Compound; System; Functional; Remark; ¹⁷O NMR quadrupolar coupling parameter C_Q [MHz]; EFG asymmetry parameter η
InGaZnO4 (amorphous); "O atom (bonded to 2 In, 1 Ga and 1 Zn; 2.58 Å from the defect) at an O vacancy holding one H (charge +1; as H on metal; the missing O was bonded to 2 In and 2 Zn; nearest metals In at 2.0 Å, Zn at 2.2 Å, Zn at 2.2 Å, In at 2.6 Å and Zn at 3.2 Å)"; r2SCAN; "such values missed their lab check; a learned potential made the glass"; -2.51; 0.88